DFT results

Compound	Space group	Theory	Heat of formation [eV/atom]
Ca5MgS6 (calcium magnesium sulfide)	C2/m	r²SCAN	-2.3
orthorhombic ZnGeN2	-	r²SCAN	-0.3